Relaxed structures from a DFT study of SiH3Cl adsorbed on Si-terminated CoSi2(111) precovered with 3.6 CO per nm²

They can include metastable forms and reference structures, such as a clean host or a free molecule. Learned potentials proposed many of the starting structures, and made any amorphous part.

A slab (C4ClCo36H3O4Si73), relaxed in rev-vdW-DF2 with the first 54 atoms held:
121
Lattice="11.3475 0 0 -5.6737 9.8272 0 0 0 30" pbc="T T F"
Si 0 2.184 6
Si 3.783 2.184 6
Si 7.565 2.184 6
Si -1.891 5.46 6
Si 1.891 5.46 6
Si 5.674 5.46 6
Si -3.782 8.735 6
Si 0 8.735 6
Si 3.783 8.735 6
Co 1.891 1.092 6.772
Co 5.674 1.092 6.772
Co 9.456 1.092 6.772
Co 0 4.368 6.772
Co 3.783 4.368 6.772
Co 7.565 4.368 6.772
Co -1.891 7.643 6.772
Co 1.891 7.643 6.772
Co 5.674 7.643 6.772
Si 0 0 7.544
Si 3.783 0 7.544
Si 7.565 0 7.544
Si -1.891 3.276 7.544
Si 1.891 3.276 7.544
Si 5.674 3.276 7.544
Si -3.783 6.552 7.544
Si 0 6.552 7.544
Si 3.783 6.552 7.544
Si 1.891 1.092 9.088
Si 5.674 1.092 9.088
Si 9.456 1.092 9.088
Si 0 4.368 9.088
Si 3.783 4.368 9.088
Si 7.565 4.368 9.088
Si -1.891 7.643 9.088
Si 1.891 7.643 9.088
Si 5.674 7.643 9.088
Co 0 0 9.861
Co 3.783 0 9.861
Co 7.565 0 9.861
Co -1.891 3.276 9.861
Co 1.891 3.276 9.861
Co 5.674 3.276 9.861
Co -3.783 6.552 9.861
Co 0 6.552 9.861
Co 3.783 6.552 9.861
Si 0 2.184 10.633
Si 3.783 2.184 10.633
Si 7.565 2.184 10.633
Si -1.891 5.46 10.633
Si 1.891 5.46 10.633
Si 5.674 5.46 10.633
Si -3.782 8.735 10.633
Si 0 8.735 10.633
Si 3.783 8.735 10.633
Si -0.008 0.03 12.162
Si 7.569 -0.001 12.167
Si 1.897 3.268 12.161
Si 5.646 3.292 12.177
Si 9.443 3.262 12.177
Si 3.757 6.548 12.167
Si -3.776 6.566 12.176
Si -0.013 6.575 12.168
Si -1.925 9.825 12.162
Co 7.534 2.179 12.95
Co -1.883 5.453 12.948
Co 1.861 5.453 12.945
Co 5.663 5.489 12.948
Co 3.792 8.734 12.944
Co -0.014 8.764 12.945
Co 0.01 2.203 13.001
Co 3.771 2.164 12.997
Co -3.817 8.755 12.999
Si 5.661 1.096 13.722
Si 9.441 1.099 13.692
Si -0.012 4.378 13.722
Si 3.768 4.377 13.689
Si 7.552 4.376 13.686
Si -1.903 7.649 13.689
Si 1.878 7.651 13.675
Si 5.656 7.653 13.723
Si 1.877 1.1 13.753
Si 7.495 2.173 15.231
Si -1.869 5.446 15.231
Si 1.822 5.475 15.217
Si 5.654 5.528 15.229
Si 3.779 8.71 15.216
Si 0 8.784 15.22
Si -0.01 2.234 15.283
Si 3.786 2.164 15.281
Si -3.843 8.742 15.283
Co 9.426 1.106 16.004
Co 3.762 4.386 15.998
Co 7.542 4.383 15.998
Co -1.913 7.652 15.997
Co 1.867 7.657 15.994
Co 1.867 1.106 16.384
Co 5.648 1.11 16.365
Co -0.024 4.38 16.371
Co 5.651 7.657 16.364
Si 11.225 0.058 16.64
Si 9.331 3.242 16.645
Si 1.961 3.354 16.639
Si 5.659 3.404 16.64
Si 3.667 6.516 16.642
Si -1.9 9.729 16.648
Si 1.95 9.785 16.648
Si -3.712 6.504 16.652
Si -0.019 6.666 16.657
C 1.869 1.101 18.131
C 5.694 1.207 18.107
C -0.066 4.302 18.113
C 5.65 7.611 18.105
O 1.869 1.097 19.294
O 5.719 1.273 19.267
O -0.077 4.234 19.274
O 5.637 7.593 19.27
H 2.65 6.464 19.588
H 2.619 8.911 19.642
Cl 0.009 7.644 19.826
Si 2.05 7.667 20.228
H 2.212 7.637 21.704

A slab (C4ClCo36H3O4Si73), relaxed in rev-vdW-DF2 with the first 54 atoms held:
121
Lattice="11.3475 0 0 -5.6737 9.8272 0 0 0 30" pbc="T T F"
Si 0 2.184 6
Si 3.783 2.184 6
Si 7.565 2.184 6
Si -1.891 5.46 6
Si 1.891 5.46 6
Si 5.674 5.46 6
Si -3.782 8.735 6
Si 0 8.735 6
Si 3.783 8.735 6
Co 1.891 1.092 6.772
Co 5.674 1.092 6.772
Co 9.456 1.092 6.772
Co 0 4.368 6.772
Co 3.783 4.368 6.772
Co 7.565 4.368 6.772
Co -1.891 7.643 6.772
Co 1.891 7.643 6.772
Co 5.674 7.643 6.772
Si 0 0 7.544
Si 3.783 0 7.544
Si 7.565 0 7.544
Si -1.891 3.276 7.544
Si 1.891 3.276 7.544
Si 5.674 3.276 7.544
Si -3.783 6.552 7.544
Si 0 6.552 7.544
Si 3.783 6.552 7.544
Si 1.891 1.092 9.088
Si 5.674 1.092 9.088
Si 9.456 1.092 9.088
Si 0 4.368 9.088
Si 3.783 4.368 9.088
Si 7.565 4.368 9.088
Si -1.891 7.643 9.088
Si 1.891 7.643 9.088
Si 5.674 7.643 9.088
Co 0 0 9.861
Co 3.783 0 9.861
Co 7.565 0 9.861
Co -1.891 3.276 9.861
Co 1.891 3.276 9.861
Co 5.674 3.276 9.861
Co -3.783 6.552 9.861
Co 0 6.552 9.861
Co 3.783 6.552 9.861
Si 0 2.184 10.633
Si 3.783 2.184 10.633
Si 7.565 2.184 10.633
Si -1.891 5.46 10.633
Si 1.891 5.46 10.633
Si 5.674 5.46 10.633
Si -3.782 8.735 10.633
Si 0 8.735 10.633
Si 3.783 8.735 10.633
Si -0.01 0.029 12.162
Si 1.896 3.269 12.161
Si 5.646 3.292 12.177
Si 9.443 3.26 12.177
Si 3.756 6.548 12.167
Si -3.777 6.566 12.177
Si -0.012 6.575 12.167
Si -1.924 9.826 12.163
Si 1.897 9.826 12.166
Co -1.883 5.452 12.944
Co 1.861 5.455 12.947
Co 5.662 5.488 12.949
Co 3.791 8.733 12.947
Co -0.011 8.765 12.944
Co 0.009 2.201 13
Co 3.77 2.166 12.998
Co 7.534 2.178 12.951
Co -3.817 8.756 12.997
Si 5.66 1.097 13.722
Si 9.441 1.098 13.694
Si -0.012 4.377 13.72
Si 3.768 4.379 13.691
Si 7.552 4.375 13.686
Si -1.902 7.648 13.679
Si 1.878 7.653 13.682
Si 5.655 7.653 13.724
Si 1.877 1.101 13.752
Si 7.494 2.17 15.233
Si -1.869 5.443 15.225
Si 1.823 5.48 15.219
Si 5.652 5.526 15.231
Si 3.778 8.708 15.221
Si 0.002 8.787 15.218
Si -0.012 2.232 15.281
Si 3.784 2.168 15.281
Si -3.844 8.742 15.281
Co 9.426 1.103 16.007
Co 3.761 4.387 16.002
Co 7.542 4.38 15.998
Co -1.912 7.652 15.98
Co 1.867 7.659 16.008
Co 1.867 1.107 16.386
Co 5.644 1.108 16.368
Co -0.027 4.377 16.361
Co 5.655 7.655 16.363
Si 11.226 0.055 16.641
Si 9.332 3.24 16.645
Si 1.956 3.357 16.636
Si 5.658 3.401 16.643
Si -3.709 6.503 16.643
Si -0.023 6.667 16.648
Si -1.906 9.728 16.64
Si 3.67 6.518 16.652
Si 1.95 9.786 16.658
C 1.831 1.162 18.129
C 5.68 1.183 18.11
C -0.087 4.388 18.105
C 5.675 7.612 18.107
O 1.799 1.209 19.291
O 5.696 1.228 19.272
O -0.113 4.389 19.267
O 5.678 7.596 19.269
Cl -2.041 8.107 19.799
Si -2.525 8.959 21.639
H 3.743 0.491 21.681
H -4.004 9.007 21.743
H -1.945 8.093 22.698

A slab (C4ClCo36H3O4Si73), relaxed in rev-vdW-DF2 with the first 54 atoms held:
121
Lattice="11.3475 0 0 -5.6737 9.8272 0 0 0 30" pbc="T T F"
Si 0 2.184 6
Si 3.783 2.184 6
Si 7.565 2.184 6
Si -1.891 5.46 6
Si 1.891 5.46 6
Si 5.674 5.46 6
Si -3.782 8.735 6
Si 0 8.735 6
Si 3.783 8.735 6
Co 1.891 1.092 6.772
Co 5.674 1.092 6.772
Co 9.456 1.092 6.772
Co 0 4.368 6.772
Co 3.783 4.368 6.772
Co 7.565 4.368 6.772
Co -1.891 7.643 6.772
Co 1.891 7.643 6.772
Co 5.674 7.643 6.772
Si 0 0 7.544
Si 3.783 0 7.544
Si 7.565 0 7.544
Si -1.891 3.276 7.544
Si 1.891 3.276 7.544
Si 5.674 3.276 7.544
Si -3.783 6.552 7.544
Si 0 6.552 7.544
Si 3.783 6.552 7.544
Si 1.891 1.092 9.088
Si 5.674 1.092 9.088
Si 9.456 1.092 9.088
Si 0 4.368 9.088
Si 3.783 4.368 9.088
Si 7.565 4.368 9.088
Si -1.891 7.643 9.088
Si 1.891 7.643 9.088
Si 5.674 7.643 9.088
Co 0 0 9.861
Co 3.783 0 9.861
Co 7.565 0 9.861
Co -1.891 3.276 9.861
Co 1.891 3.276 9.861
Co 5.674 3.276 9.861
Co -3.783 6.552 9.861
Co 0 6.552 9.861
Co 3.783 6.552 9.861
Si 0 2.184 10.633
Si 3.783 2.184 10.633
Si 7.565 2.184 10.633
Si -1.891 5.46 10.633
Si 1.891 5.46 10.633
Si 5.674 5.46 10.633
Si -3.782 8.735 10.633
Si 0 8.735 10.633
Si 3.783 8.735 10.633
Si -0.008 0.029 12.163
Si 1.897 3.27 12.161
Si 5.644 3.293 12.177
Si 9.443 3.264 12.177
Si 3.756 6.546 12.167
Si -3.777 6.566 12.177
Si -0.013 6.576 12.167
Si -1.924 9.825 12.162
Si 1.894 9.825 12.167
Co 7.533 2.18 12.947
Co -1.883 5.455 12.948
Co 1.861 5.455 12.948
Co 5.662 5.487 12.95
Co 3.791 8.729 12.942
Co -0.014 8.764 12.946
Co 0.011 2.204 12.997
Co 3.77 2.166 12.998
Co -3.816 8.755 12.999
Si 5.66 1.097 13.722
Si 9.441 1.097 13.679
Si -0.012 4.378 13.721
Si 3.767 4.378 13.694
Si 7.552 4.376 13.687
Si -1.903 7.649 13.691
Si 1.877 7.651 13.681
Si 5.655 7.651 13.723
Si 1.877 1.1 13.752
Si 7.494 2.172 15.229
Si -1.869 5.446 15.23
Si 1.823 5.476 15.221
Si 5.651 5.525 15.233
Si 3.777 8.705 15.215
Si 0.002 8.787 15.218
Si -0.01 2.234 15.281
Si 3.783 2.168 15.282
Si -3.844 8.741 15.281
Co 9.426 1.102 15.98
Co 3.76 4.386 16.007
Co 7.543 4.38 16
Co -1.913 7.653 16.002
Co 1.867 7.658 16.007
Co 1.864 1.105 16.384
Co 5.647 1.11 16.362
Co -0.028 4.378 16.368
Co 5.653 7.656 16.361
Si 11.222 0.058 16.631
Si 9.335 3.236 16.641
Si 1.954 3.352 16.644
Si 5.659 3.4 16.646
Si -3.714 6.501 16.648
Si -1.903 9.733 16.638
Si 1.955 9.789 16.649
Si 3.669 6.518 16.655
Si -0.02 6.668 16.651
C 1.882 1.098 18.131
C 5.677 1.159 18.106
C -0.07 4.423 18.109
C 5.682 7.624 18.106
O 1.901 1.095 19.294
O 5.682 1.183 19.268
O -0.082 4.456 19.272
O 5.7 7.614 19.268
Cl 9.638 1.381 19.795
H 0.321 2.331 21.647
Si -1.15 2.136 21.655
H -1.865 3.422 21.854
H 9.796 1.143 22.684

A slab (C4ClCo36H3O4Si73), relaxed in rev-vdW-DF2 with the first 54 atoms held:
121
Lattice="11.3475 0 0 -5.6737 9.8272 0 0 0 30" pbc="T T F"
Si 0 2.184 6
Si 3.783 2.184 6
Si 7.565 2.184 6
Si -1.891 5.46 6
Si 1.891 5.46 6
Si 5.674 5.46 6
Si -3.782 8.735 6
Si 0 8.735 6
Si 3.783 8.735 6
Co 1.891 1.092 6.772
Co 5.674 1.092 6.772
Co 9.456 1.092 6.772
Co 0 4.368 6.772
Co 3.783 4.368 6.772
Co 7.565 4.368 6.772
Co -1.891 7.643 6.772
Co 1.891 7.643 6.772
Co 5.674 7.643 6.772
Si 0 0 7.544
Si 3.783 0 7.544
Si 7.565 0 7.544
Si -1.891 3.276 7.544
Si 1.891 3.276 7.544
Si 5.674 3.276 7.544
Si -3.783 6.552 7.544
Si 0 6.552 7.544
Si 3.783 6.552 7.544
Si 1.891 1.092 9.088
Si 5.674 1.092 9.088
Si 9.456 1.092 9.088
Si 0 4.368 9.088
Si 3.783 4.368 9.088
Si 7.565 4.368 9.088
Si -1.891 7.643 9.088
Si 1.891 7.643 9.088
Si 5.674 7.643 9.088
Co 0 0 9.861
Co 3.783 0 9.861
Co 7.565 0 9.861
Co -1.891 3.276 9.861
Co 1.891 3.276 9.861
Co 5.674 3.276 9.861
Co -3.783 6.552 9.861
Co 0 6.552 9.861
Co 3.783 6.552 9.861
Si 0 2.184 10.633
Si 3.783 2.184 10.633
Si 7.565 2.184 10.633
Si -1.891 5.46 10.633
Si 1.891 5.46 10.633
Si 5.674 5.46 10.633
Si -3.782 8.735 10.633
Si 0 8.735 10.633
Si 3.783 8.735 10.633
Si 5.661 3.285 12.15
Si 0.007 0.015 12.183
Si 3.77 0.022 12.161
Si 1.893 3.274 12.161
Si 9.432 3.296 12.178
Si 3.754 6.546 12.167
Si 7.559 6.539 12.178
Si 0.003 6.566 12.171
Si 1.864 9.824 12.168
Co -0.009 2.214 12.949
Co 7.532 2.183 12.945
Co 5.644 5.454 12.95
Co 3.77 8.738 12.906
Co 3.793 2.202 12.994
Co 1.88 5.441 12.996
Co -1.879 5.479 13.002
Co -3.771 8.73 12.951
Co -0.033 8.755 12.997
Si 1.878 1.098 13.687
Si 5.661 1.103 13.723
Si 9.441 1.099 13.669
Si -0.01 4.373 13.747
Si 3.772 4.374 13.723
Si 7.549 4.375 13.696
Si -1.905 7.654 13.749
Si 1.881 7.652 13.688
Si 5.661 7.651 13.677
Si -0.049 2.205 15.23
Si 7.515 2.155 15.219
Si 5.6 5.475 15.223
Si -3.809 8.719 15.232
Si 3.781 8.76 15.168
Si 3.804 2.222 15.27
Si 1.899 5.444 15.28
Si -1.903 5.479 15.294
Si -0.032 8.79 15.28
Co 1.867 1.103 15.995
Co 9.429 1.107 15.987
Co 7.537 4.38 16.007
Co 1.871 7.659 15.996
Co 5.651 7.655 16.004
Co 5.649 1.102 16.382
Co -0.028 4.383 16.372
Co 3.751 4.38 16.377
Co -1.913 7.653 16.368
Si 11.309 0.007 16.637
Si 3.665 0.058 16.634
Si 1.858 3.181 16.636
Si 9.337 3.223 16.644
Si 0.072 6.617 16.63
Si 5.739 3.343 16.653
Si 7.44 6.513 16.656
Si 3.768 6.689 16.672
Si 1.98 9.786 16.668
C 5.663 1.078 18.127
C -0.094 4.379 18.115
C 3.719 4.431 18.121
C -1.938 7.615 18.114
O 5.656 1.076 19.289
O -0.13 4.377 19.278
O 3.694 4.449 19.283
O -1.944 7.596 19.276
H -0.333 1.226 19.595
H 8.805 2.275 19.603
Cl 3.113 9.207 19.858
Si 9.665 1.229 20.222
H 9.753 1.403 21.694
